Computed values

We ran r2SCAN+rVV10 on Fm-3m Pd(111) on Pnma TiSi(110), fit 4 and found that its work of separation W_sep is 4.03 J/m^2, its shortest interfacial contact distance is 2.24 Å and its contact potential difference is 1.17 eV. When the rutile RuO2(100)/rhombohedral Bi2Te3(0001) interface is calculated with r2SCAN+rVV10, the shortest interfacial contact distance is 2.99 Å and the interface dipole potential step ΔV is 0.613 eV.